Computed values

[r²SCAN+rVV10] CdIn2S2Se2 (C2), Al_{In} (site 1 of 2), 1/10 substitution: substitutional energy = -1.08 eV